crystal & space group & case & method & remark & result \\
\hline
CuAl & C2/m, No. 12 & off-center Cl on the Cu site, Cu site, Wyckoff position 4i, nearest neighbor Al at 2.38 Å, β = 125° & PBEsol + defect scattering theory & not checked against measurements; a host atom left its site as it relaxed & isotropic average of the dilute-limit defect resistivity per at.% 22.2 μΩ cm per at.% \\
EI fragmentation InS + e⁻ → S⁺ + In + 2e⁻ in the gas phase & - & - & r2SCAN-D4//ωB97X-D3(BJ) & not checked against measurements & thermochemical threshold E$_{th}$(0 K) 13.60 eV \\
WSi$_{2}$ & I4/mmm, No. 139 & Pt diffusion by exchange with a vacancy, substitutional on the W site, paired with a W vacancy, chemical potentials limited by the elemental phases or spontaneous vacancy formation, competing compounds neglected & r²SCAN & this method missed its lab check; may not be converged with the cell's size; an upper bound; diffusion in real samples may be far faster & E$_{a}$ for diffusion, equilibrium c$_{v}$, W-rich 9.59 eV; E$_{a}$ for diffusion, equilibrium c$_{v}$, Si-rich 8.66 eV \\
bond-breaking step MoO$_{2}$Cl$_{2}$* → MoO$_{2}$Cl* + Cl* on oxygen-precovered molybdenum (110), 6.2 O nm⁻² & - & cell cross-section 1.12 nm^2 & RPBE//rev-vdW-DF2 & the layer rearranges into a higher form than its reference, and a lower one may exist; no saddle, and the path may rise further; the top lies below the separated reactants or products & peak energy of the proposed reaction pathway with respect to the gaseous reactant -1.80 eV \\
amorphous SiO$_{2}$ surface with an OH density of 4.1 nm⁻² & - & reaction O-H* + MoO2Cl2 → O-MoO2Cl* + HCl at a full inhibitor layer of hexamethyldisilazane (bound by SiMe3(NHSiMe3) + H* → SiC3H9* + SiC3H11N; 2.8 per nm²), supercell area 1.45 nm², p$_{gas}$ = 10 Pa & transition-state theory on HSE06-D3(BJ)//r2SCAN+rVV10 & not checked against measurements; one patch of a glass that a learned potential made; the slab has a lower form; with estimated vibrations & base-10 logarithm of the per-site net rate in s⁻¹ at 250 °C, assuming no competing reactions -7.6; base-10 logarithm of the per-site net rate in s⁻¹ at 400 °C, assuming no competing reactions -6.2; base-10 logarithm of the per-site net rate in s⁻¹ at 550 °C, assuming no competing reactions -5.2 \\
ZnO & - & pair made of a Zn-site vacancy and F replacing O, charge 0, spin 1/2, about C1 symmetry, nucleus: Zn with 4 O at 1.94 to 2.00 Å, 2.0 Å from the atom with the most spin, the lower in isotropic coupling's size of 2 such & PBEsol on HSE06 geometries & - & quadrupole coupling constant of ⁶⁷Zn 12.3 MHz; spin-up minus spin-down electron count in the atom's Voronoi cell 0.012 electrons \\
NH$_{3}$ on unpassivated RuO$_{2}$(110) & - & molecular adsorption, coverage 0.85 nm⁻² & RPBE & the same calculation in r2SCAN+rVV10 missed its lab check; the slab's magnetism is unchecked & adsorption energy, negative when adsorption is favourable -1.22 eV \\
Si$_{0.5}$Ge$_{0.5}$(100)-2×1 with one Cl saturating the dangling bond of each dimer atom & - & etch step (*Si)GeCl3 → *SiCl + GeCl2(g) (GeCl2 leaving; once the site has reacted with 2 HCl), site: Ge, initial bonds (Å): Cl 2.15, Cl 2.16, Cl 2.16, Si 2.45, bonds broken: 2.16 and 2.45 Å, cell area: 1.22 nm² & r2SCAN+rVV10 & this method missed its lab check on barriers; includes the strain of a crowded layer; one random arrangement of the alloy & activation energy E$_{a}$ 0.86 eV \\